First-principles data

At the r2SCAN level, Ti₅Si₂P₂ (Cmce) shows an interband ε2 (0.5 eV) of 71, an interband ε2 (0.75 eV) of 51, an interband ε2 (1 eV) of 39, an interband ε2 (1.25 eV) of 29, an interband ε2 (1.5 eV) of 22 and an interband ε2 (2 eV) of 15.
At the r2SCAN level, Sr₂Ga₃Al₄Ge (P-4m2) shows an interband ε2 (3 eV) of 21 and an interband ε2 (5 eV) of 5.0.
According to r2SCAN, PdCuZn₆ (R-3m) has an interband ε2 (3 eV) of 14 and an interband ε2 (5 eV) of 5.3.
According to r2SCAN, Co₂Pt (Cmcm) has an interband ε2 (3 eV) of 15 and an interband ε2 (5 eV) of 6.6.
According to r2SCAN, Nb₃Au (P4/mmm) has an interband ε2 (3 eV) of 17 and an interband ε2 (5 eV) of 12.
According to r2SCAN, Ta₂CAs (R3m) has an interband ε2 (3 eV) of 17 and an interband ε2 (5 eV) of 11.
At the r2SCAN level, Fe₄RhPd₄ (I4/mmm) shows an interband ε2 (3 eV) of 14 and an interband ε2 (5 eV) of 5.7.
At the r2SCAN level, Y₂HfAlN (P4/mmm) shows an interband ε2 (0.5 eV) of 0.60, an interband ε2 (0.75 eV) of 1.1, an interband ε2 (1 eV) of 5.7, an interband ε2 (1.25 eV) of 12, an interband ε2 (1.5 eV) of 20 and an interband ε2 (2 eV) of 23.
According to r2SCAN+rVV10, In₂SbTe (P4/mmm) has an interband ε2 (3 eV) of 17 and an interband ε2 (5 eV) of 5.2.
According to r2SCAN, ScMg₂Rh₃ (P-3m1) has an interband ε2 (3 eV) of 8.3 and an interband ε2 (5 eV) of 8.5.
According to r2SCAN, La₃InB (Pm-3m) has an interband ε2 (0.5 eV) of 43, an interband ε2 (0.75 eV) of 38, an interband ε2 (1 eV) of 27, an interband ε2 (1.25 eV) of 21, an interband ε2 (1.5 eV) of 21 and an interband ε2 (2 eV) of 19.
According to r2SCAN, Pt3Bi2 (Ibam) has an interband ε2 (0.5 eV) of 102, an interband ε2 (0.75 eV) of 66, an interband ε2 (1 eV) of 48, an interband ε2 (1.25 eV) of 36, an interband ε2 (1.5 eV) of 27 and an interband ε2 (2 eV) of 18.
At the r2SCAN level, ScCu₄In (F-43m) shows an interband ε2 (3 eV) of 12 and an interband ε2 (5 eV) of 9.1.
According to r2SCAN, Nb15W (Cmmm) has an interband ε2 (3 eV) of 19 and an interband ε2 (5 eV) of 23.
According to r2SCAN, Pd₂Au₃In (Fddd) has an interband ε2 (0.5 eV) of 43, an interband ε2 (0.75 eV) of 27, an interband ε2 (1 eV) of 12, an interband ε2 (1.25 eV) of 7.4, an interband ε2 (1.5 eV) of 7.7 and an interband ε2 (2 eV) of 9.7.
According to r2SCAN+rVV10, Y₆AlTe₃Se₂ (C2/m) has an interband ε2 (3 eV) of 4.8 and an interband ε2 (5 eV) of 7.8.
According to r2SCAN, MgGa₂Al₃ (C2/m) has an interband ε2 (3 eV) of 7.6 and an interband ε2 (5 eV) of 1.5.
At the r2SCAN level, Sc₂ZnP (Amm2) shows an interband ε2 (3 eV) of 12 and an interband ε2 (5 eV) of 9.5.
At the r2SCAN level, PdAs2 (Pnnm) shows an interband ε2 (0.5 eV) of 9.5, an interband ε2 (0.75 eV) of 25, an interband ε2 (1 eV) of 33, an interband ε2 (1.25 eV) of 29, an interband ε2 (1.5 eV) of 32 and an interband ε2 (2 eV) of 25.
At the r2SCAN level, AlB2-type ScB2 (P6/mmm) shows an interband ε2 (0.5 eV) of 0.00, an interband ε2 (0.75 eV) of 0.00, an interband ε2 (1 eV) of 0.12, an interband ε2 (1.25 eV) of 1.1, an interband ε2 (1.5 eV) of 2.6 and an interband ε2 (2 eV) of 7.4.
At the r2SCAN level, YPt7Sn2Ge2 (I4/mmm) shows an interband ε2 (0.5 eV) of 85, an interband ε2 (0.75 eV) of 68, an interband ε2 (1 eV) of 39, an interband ε2 (1.25 eV) of 26, an interband ε2 (1.5 eV) of 20 and an interband ε2 (2 eV) of 20.
At the r2SCAN level, TaVMo₂ (Pmma) shows an interband ε2 (0.5 eV) of 80, an interband ε2 (0.75 eV) of 41, an interband ε2 (1 eV) of 33, an interband ε2 (1.25 eV) of 29, an interband ε2 (1.5 eV) of 26 and an interband ε2 (2 eV) of 23.
According to r2SCAN, Y₆Al₂N (Fm-3m) has an interband ε2 (3 eV) of 6.7 and an interband ε2 (5 eV) of 8.4.
At the r2SCAN level, SrAgAu (P-6m2) shows an interband ε2 (3 eV) of 3.1 and an interband ε2 (5 eV) of 4.0.